At the DD-PBE0 on HSE06 geometries level, a nearest-neighbor Ga_Si–Al_Si pair in diamond cubic Si (charge -1, spin 1/2, about C3v symmetry, nucleus: Si with 3 Si at 2.34 to 2.36 Å and 1 Ga at 2.37 Å, 2.37 Å from the atom with the most spin, mean of 3 alike) shows a net spin on the atom (in its Voronoi cell) of 0.029 electrons.